DFT results

Within TASK, V_Al near the SiO2/Al0.25Ga0.75N interface on the polar faces of Al0.25Ga0.75N (depth 5.9 Å into Al0.25Ga0.75N from interface 1 (metal-face Al0.25Ga0.75N(0001)/SiO2 interface), bonded to 4 N) (remark: one site in one model; shallow levels aren't counted; the defect moves or rebonds away from this site; a broken-symmetry spin state) is found to have a stable charge with the Fermi level at the VBM of Al0.25Ga0.75N of 3 e and a stable charge with the Fermi level at the CBM of Al0.25Ga0.75N of -3 e. a Ga dangling bond (backed by three N) with added NH2 near the interface of Al2O3 on Al0.25Ga0.75N(0001) (0.8 Å into the Al0.25Ga0.75N from interface 1, the Ga face, (0001), of Al0.25Ga0.75N against Al2O3) was studied in r2SCAN meta-GGA (remark: one site in one model; shallow levels aren't counted; a lower structure may be missing; the passivant also bonds to other atoms; its depth differs with its charge), where its stable charge with the Fermi level at the VBM of Al0.25Ga0.75N equals 1 e and its stable charge with the Fermi level at the CBM of Al0.25Ga0.75N equals 0.00 e.